Computed values

crystal; space group; case; method; result
Be2BO3F; R-3c; -; HSE06; "theoretical largest spacing between adjacent energy levels near the Fermi level 8.159 eV; theoretical HOMO-LUMO gap 8.159 eV"
Cu3Au-type TiIr3; -; silver dopant on an iridium site, 1/24 substitution; PBEsol; ΔE_sub 1.5 eV
Au2 Ni1 Zn1; P4/mmm, no. 123; neutral zinc vacancy, 32-atom supercell, elemental reference states; PET-OMat-S (machine-learned potential); formation energy E_f 1.2 eV
Li2 Mg1 Se4 Zr1; P2/m, no. 10; -; AM05; average electron effective mass 0.33 m₀
ordered Ba0.75Ca0.25O; Pm-3m, no. 221; -; SevenNet-0 (machine-learned potential); "modulus of rigidity (Hill average) 34.04 GPa; polycrystalline Young's modulus (Hill) 87.87 GPa; polycrystalline Poisson's ratio ν (Hill average) 0.291; longitudinal wave velocity of the polycrystalline aggregate 4.688 km/s; polycrystalline transverse sound velocity 2.547 km/s; Debye temperature derived from elastic moduli 309.6 K"
Fe2Pd8Ag; C2/m; (100) surface, 6.6 Å film; r2SCAN; γ_surf 1.9 J/m²
Ag4 Cu4 Pt1 Ru5; P-1, no. 2; -; HSEsol; DOS within ~0.4 eV of EF 0.617 states/eV per atom
N2 W1; Fd-3m, no. 227; molybdenum dopant on a tungsten site, 1/8 substitution; PBEsol; ΔE_sub 0.5 eV